According to revTPSS, AgAlSe2 (P3m1) (+0.75% uniaxial strain along [1-100]) has a strain energy of 0.276 meV/atom and a σ_uniaxial (tensile > 0) of 0.570 GPa.
At the non-SCC DFTB (tight binding) level, orthorhombic CSi (I2₁2₁2₁, no. 24) (+1% biaxial strain in the (001) plane, other dimensions held) shows a strain energy of 2.712 meV/atom and an average of the two in-plane principal stresses (tension taken as positive) of 3.554 GPa.
According to PET-MAD-S 1.6 (machine-learned potential), tetragonal RuIn₃ intermetallic (P4₂/mnm, no. 136) (+2.4% shear strain between [001] and [110]) has a strain energy of 2.937 meV/atom and a τ of 1.726 GPa.
At the PET-OMat-S+D3(BJ) (machine-learned potential) level, monoclinic Se₂Te (C2, no. 5) (-1% uniaxial strain along [010]) (remark: doubtful: it relaxed to a cell whose proportions differ from the given one's by over 8%) shows a strain energy of 0.281 meV/atom and a σ_uniaxial (tensile > 0) of -0.272 GPa.
At the DFT (PBEsol) level, orthorhombic Cd₂HgSSe₃Zn (Pmm2, no. 25) (-2.4% biaxial strain in the (001) plane) shows a strain energy of 4.937 meV/atom and an average of the two in-plane principal stresses (tension taken as positive) of -1.304 GPa.
According to r2SCAN meta-GGA, monoclinic Li₂AlGaI₈ (lithium aluminum gallium iodide) (C2, no. 5) (+1.5% uniaxial strain along [001]) has a strain energy of 0.153 meV/atom and a σ_uniaxial (tensile > 0) of 0.078 GPa.
According to PET-OMat-S (machine-learned potential), hexagonal BaNiO₃ (barium nickel oxide) (P6₃mc, no. 186) (+1% biaxial strain in the (0001) plane) has a strain energy of 1.703 meV/atom and an average of the two in-plane principal stresses (tension taken as positive) of 1.930 GPa.
At the Stillinger-Weber (force field) level, orthorhombic CdS₂SeZn₂ (C222, no. 21) (+1.5% biaxial strain in the (001) plane, other dimensions held) (remark: doubtful: it relaxed to a cell whose proportions differ from the given one's by over 8%) shows a strain energy of 6.059 meV/atom and an average of the two in-plane principal stresses (tension taken as positive) of 2.866 GPa.
According to DFT-LDA, rhombohedral AuCuF₆ (gold copper fluoride) (R3̄, no. 148) (+3% shear strain between [0001] and [11-20]) (remark: doubtful: it relaxed to a cell whose proportions differ from the given one's by over 8%) has a strain energy of 1.147 meV/atom and a τ of 1.027 GPa.
At the SOGGA11 level, argutite (GeO₂) (+1.5% shear strain between [001] and [110]) shows a strain energy of 0.962 meV/atom and a τ of 2.139 GPa.
According to DFT (PBEsol), SrThBr6 (R-3) (-1% biaxial strain in the (0001) plane) has a strain energy of 0.366 meV/atom and an average of the two in-plane principal stresses (tension taken as positive) of -0.166 GPa.
According to DFT (PBEsol), 2H-ScCuO2 (P63/mmc) (+2% uniaxial strain along [0001]) has a strain energy of 4.802 meV/atom and a σ_uniaxial (tensile > 0) of 6.194 GPa.
At the r2SCAN meta-GGA level, monoclinic In₄Sn intermetallic (C2/m, no. 12) (+1.5% biaxial strain in the (001) plane) (remark: doubtful) shows a strain energy of 2.892 meV/atom.
At the mBEEF level, rhombohedral AgTlSe₂ (silver thallium selenide) (R3̄m, no. 166) (+2.4% biaxial strain in the (11-20) plane) (remark: doubtful) shows a strain energy of 4.387 meV/atom.
At the r2SCAN meta-GGA level, pyrite N₂Pt (+2.4% biaxial strain in the (001) plane, other dimensions held) shows a strain energy of 26.30 meV/atom and an average of the two in-plane principal stresses (tension taken as positive) of 17.44 GPa.
At the PET-MAD-S 1.6 (machine-learned potential) level, triclinic In₂AlGaSe₄ (indium aluminum gallium selenide) (P1, no. 1) (-0.8% biaxial strain in the (001) plane) shows a strain energy of 0.583 meV/atom and an average of the two in-plane principal stresses (tension taken as positive) of -0.423 GPa.